Calculated properties

At the PBEsol on HSE06 geometries level, interstitial Ir in wurtzite GaN (P63mc) (charge 0, spin 1/2, about Cs symmetry, nucleus: Ga with 4 N at 1.95 to 1.99 Å and 1 Ir at 2.58 Å, 2.58 Å from the atom with the most spin, mean of 2 alike) shows an e²qQ/h for ⁶⁹Ga of 11.9 MHz and an atomic spin population (Voronoi partitioning) of 0.001 electrons.

According to PBEsol on HSE06 geometries, a C-for-O substitution neighboring a C-for-O substitution (C_O–C_O) in β-Ga2O3 (charge +1, spin 1/2, on the O site with 3 Ga at a mean 1.91 Å and the O site with 3 Ga at a mean 1.91 Å, about Ci symmetry, nucleus: Ga with 3 O at 1.81 to 1.87 Å and 1 C at 1.97 Å, 1.97 Å from the atom with the most spin, mean of 2 alike) has an e²qQ/h for ⁶⁹Ga of -17.6 MHz and an atomic spin population (Voronoi partitioning) of 0.080 electrons.